Computed values

cubic Li$_2$AgPb (space group No. 216) | rev-vdW-DF2 | lowest optical phonon at the zone centre (negative if imaginary): 105.6 cm⁻¹
rhombohedral TaNb$_2$WB$_4$ (space group No. 160), using the TaNb$_2$WC$_4$ cell parameters | PBE | density of states within about 0.2 eV of the Fermi level: 0.246 states/eV per atom
BaSrHf2O6 (space group P4/mmm), -0.5% uniaxial strain along [001] | PBE | energy relative to the unstrained cell: 0.381 meV/atom | uniaxial stress, positive in tension: -1.527 GPa
GaAlInB5N8 (space group Pm), -2.25% biaxial strain in the (001) plane, other dimensions held | HSE06@PBE | theoretical band gap: 4.05 eV
rhombohedral NiFe (space group No. 166), under uniaxial strain of -1% in the [0001] direction | PBEsol | mean transverse strain: 0.217 %
La2BiAlO6 (space group P-6m2) | PBE | formation energy: -2.70 eV per atom
tetragonal In$_2$AlN$_3$ (space group No. 119) | PBE+D3 | elastic constant C33: 186.8 GPa | elastic constant C44: 86.86 GPa | Poisson's ratio (Hill average): 0.308 | Vickers hardness (empirical estimate): 9.424 GPa | longitudinal speed of sound in a polycrystal: 6.181 km/s | transverse speed of sound in a polycrystal: 3.253 km/s
monoclinic BaCa$_7$Zn$_4$S$_{12}$ (space group No. 6) | HSE06@PBE | theoretical band gap: 3.48 eV